Computed values

Compound & Case & Method & Remark & Result \\
\hline
α-cristobalite SiO₂(101) at a hydroxyl coverage of 4.9 nm⁻² (one OH per silanol Si) & reaction O-Ti(OEt)3* + H → O-Ti(OEt)2* + EtOH (ligand's removal by a hydrogen atom; following O-H* + Ti(OEt)4 → O-Ti(OEt)3* + EtOH; the grafted Ti is bonded to one O of the surface), lateral cell size 1.63 nm² & r²SCAN+rVV10 & - & TS bond length of the new H-O bond 1.43 Å; TS bond length of the scissile Ti-O bond 1.95 Å; TS imaginary frequency (lower bound) 816 cm-1 \\
hydroxylated rutile SnO₂(110) (4.7 terminal OH nm⁻², 4.7 bridging OH nm⁻²) & reaction OH* + NH3 → NH2* + H2O (surface group's replacement), lateral cell area of 1.29 nm² & r²SCAN+rVV10 & sensitive to the slab's thickness & transition-state interatomic distance of the H–O bond made in the reaction 1.04 Å; transition-state interatomic distance of the Sn–N bond made in the reaction 2.63 Å; d(N–H) at the TS (bond cleaved) 1.51 Å; d(Sn–O) at the TS (bond cleaved) 2.48 Å; lower bound on the TS imaginary frequency 323 cm-1 \\